formula  case  theory  remark  result
the reaction CH2NH* → CHNH* + H* on Si-terminated tetragonal WSi2(112)  -  r²SCAN+rVV10//rev-vdW-DF2  the same calculation in rev-vdW-DF2 missed its lab check  activation energy from the adsorbed reactant 1.27 eV; transition-state energy referenced to the vapor-phase reactant -0.81 eV
hydroxylated m-HfO2(-111) with terminal and bridging OH coverages of 2.3 and 2.3 nm⁻²  N atom (in C6H18HfN3; bonded to 2 C and Hf, and to Hf of the surface; one of 2 alike) of reacted Hf(NMe2)4 (split into C6H18HfN3 (on Hf and O) and C2H7N (with H from the slab, with no bond to the surface)), at a coverage of 0.76/nm²  r²SCAN on r²SCAN+rVV10 geometries  other products may be lower  Q_Bader of N (ground state) -1.31 e; Q_Bader of N (final state, incl. core-hole charge) -1.21 e; adsorbate Bader electron gain in the core-hole state (overstates charge transfer) 0.22; CLS_max − CLS_min for N 1s over like atoms (initial state) 0.16 eV
glassy InGaZnO4  O atom (neighbours Ga at 1.85 Å (which has 4 O), In at 2.05 Å (5 O), Zn at 2.09 Å (5 O); 2.68 Å from the defect) at an O vacancy (charge +2; the missing O was bonded to 1 In, 1 Ga and 1 Zn; nearest metals Ga at 2.3 Å, In at 2.5 Å, Zn at 2.7 Å, Ga at 2.7 Å and Ga at 3.2 Å), 1 eV line broadening, absolute energy scale set by the measured peak of ZnO  r²SCAN with half a core hole  such values missed their lab check; a learned potential made the glass  O K-edge absorption threshold (taken at a cross-section of 0.25 Mb) 531.19 eV; E_centroid (O K-edge XAS, 528–548 eV) 538.80 eV; energy of the 1st of 3 peaks in the oxygen K-edge X-ray absorption spectrum 535.1 eV; O K-edge absorption peak energy (2nd of 3 peaks) 539.2 eV; photon energy at the 3rd of 3 O K-edge absorption maxima 543.3 eV
clean monoclinic ZrO2(-111) surface after O-to-S exchange at 10.5 sites per nm²  reaction O(surface) + H2S(g) → S(surface) + H2O(g), cell area 1.33 nm²  r²SCAN+rVV10  not checked against measurements; a rebuilt layer, which a real surface needn't reach  coverage-averaged reaction energy, 0 → this coverage 0.47 eV; average reaction energy from 6.8 per nm² to this coverage 0.88 eV
wurtzite GaN with Mg on 16.7% of the cation sites and Si on 16.7% of the cation sites  stress-free, one quasi-random Ga32Mg8Si8N48 cell  DFT (r2SCAN)  not checked against measurements  electromechanical coupling factor kt² 2.1 %
fluorinated β-Ga2O3(010), with 11.6 F per nm²  reaction GaI2* + F* + HI(g) → GaI3* + HF(g) at a top Ga atom (originally bonded to 3 F and 2 O), 1.37 nm² cell  HSE06-D3(BJ)//r²SCAN+rVV10  not checked against measurements; a state may be metastable; the surface is metastable, as it has a lower form  energy change on ligand uptake -0.41 eV
gas-phase ion-pair formation e⁻ + InH2(tBu) → InH2⁻ + tBu⁺ + e⁻  -  PBE0-D3(BJ)//ωB97X-D3(BJ)  not checked against measurements  thermodynamic energy threshold E_thr at 0 K 7.46 eV
Cu–Cu pair (neutral atoms, isolated)  lowest-energy electronic state found  scalar-relativistic r²SCAN  -  energy spacing of the two most stable electronic configurations identified at an interatomic distance of 1.2 Å 0.29 eV; energy spacing of the two most stable electronic configurations identified at an interatomic distance of 1.3 Å 0.56 eV; energy spacing of the two most stable electronic configurations identified at an interatomic distance of 1.4 Å 0.94 eV
a-InGaZnO (In:Ga:Zn = 2:1:1)  In atom (with a share of the trapped electrons; neighbours O at 2.16, 2.17 and 2.38 Å; nearest metal Zn at 2.71 Å; 5.19 Å from the defect) at interstitial H (charge -1; as a hydroxyl; nearest metals In at 2.5 Å, In at 2.7 Å, Zn at 2.8 Å, Zn at 2.8 Å and In at 2.9 Å)  LAK ΔSCF on r²SCAN geometries  not checked against measurements; a learned potential made the glass; the structure isn't a minimum in HSE06; metals trap two of the electrons, and in HSE06 such forms are almost never as stable as charge +1; includes a lasting rearrangement of the glass; without the cell's charged background, about 0.2 eV higher per unit of positive charge  ΔBE(In 3d) relative to the In mean in the defect-free film -0.31 eV
H3PO4 attack on a Si(GeH3)(OH)2-GeH3 cluster representing SiGe with Si–Ge bond rupture in aqueous medium  3 additional explicit H₂O, etchant at 1 mol L⁻¹, associative reaction path  r²SCAN-D4/SMD//B3LYP-D4  this method missed its lab check; ωB97M-V's barriers for Ge and SiGe are far above those from measured etch rates  Gibbs free energy barrier at 25 °C (largest rise from the reactants or any preceding minimum) 71.7 kJ/mol; log10 of the per-bond transition state theory rate in s⁻¹ at 25 °C in 1 M etchant 0.2
scission of surface-bound COOH into surface-bound CO and OH on Mo(110)  -  harmonic transition-state theory on rev-vdW-DF2  this method missed its lab check on barriers  log10 of the rate constant of the forward reaction in s⁻¹ at 200 °C 9.3; log10 of the rate constant of the forward reaction in s⁻¹ at 300 °C 10.0; log10 of the rate constant of the forward reaction in s⁻¹ at 400 °C 10.4; log10 of the reverse rate coefficient in s⁻¹ per surface site at 300 °C, for unit coverages of the reacting species -1.4
OH-terminated amorphous Al2O3 (7.2 OH nm⁻²)  N atom (bonded to 2 H and C, and to Al of the surface) of intact adsorbed BuNH2, at a coverage of 0.90/nm²  r²SCAN on r²SCAN+rVV10 geometries  one small patch, and a learned potential made the glass; the surface is metastable, as it has a lower form  Q_Bader of N (ground state) -1.27 e; Q_Bader of N (final state, incl. core-hole charge) -1.29 e; adsorbate Bader electron gain in the core-hole state (overstates charge transfer) 0.12